{"formula": "Na3LiCl4", "sg": "Pm-3m", "xc": "BLYP", "remark": "doubtful: it includes the strain energy of another functional's geometry", "energy of mixing from LiCl and NaCl in the Fm-3m structure [meV/atom]": 21.16}